Computed values

HfNb2Sb (Cmcm); DFT (r2SCAN); lattice parameter a: 4.399 Å; lattice parameter b: 20.21 Å; unit-cell edge length c: 3.609 Å; crystallographic density Dx: 10.06 g/cm³; mean nearest-neighbor separation: 2.844 Å; shortest interatomic distance d_min: 2.814 Å
InAlS3, 2D sheet; DFT (r2SCAN); lattice parameter a: 3.766 Å; lattice parameter b: 6.168 Å; distance between the outermost atomic planes: 7.143 Å
TiO2 (Pnma); DFT (r2SCAN); lattice parameter a: 5.900 Å; lattice parameter b: 3.734 Å; unit-cell edge length c: 9.049 Å; crystallographic density Dx: 2.662 g/cm³; mean nearest-neighbor separation: 1.831 Å; shortest interatomic distance d_min: 1.776 Å; vs expt.: TiO2 (rutile, P42/mnm): density 4.3 g/cm³ (298 K)
kesterite Cu2ZnGeTe4, Ga at the Ge position, 1 out of 5; DFT (r2SCAN); lattice parameter a: 6.016 Å; unit-cell edge length c: 11.98 Å; mean dopant–neighbour distance over the 4 closest atoms: 2.638 Å; relative variation of the volume per atom: -0.377 %